DFT results

Q: What does DFT-HSE06 give for olivine GeMg<sub>2</sub>O<sub>4</sub>?
A: The calculated energy band gap is 5.47 eV.
When GeMg2O4 (spinel, Fd-3m) is measured, the optical gap is 5.1 eV (film, spectroscopic ellipsometry).

Task: estimate the DFT-r2SCAN result for the CdSr (321) surface [Pm-3m].
Answer: γ<sub>surf</sub> 0.61 J m-2

Task: estimate the r²SCAN+U result for Cu<sub>3</sub>Ge<sub>5</sub>K<sub>2</sub>O<sub>14</sub> [P-1].
Answer: formation enthalpy -1.69 eV per atom

Q: What does anisotropic Eliashberg theory in r²SCAN give for Al<sub>2</sub>C<sub>3</sub>Nb<sub>5</sub> [R-3m]?
A: The anisotropic Eliashberg Tc with the r2SCAN functional (incl. SOC correction, if any) is 0.8 K.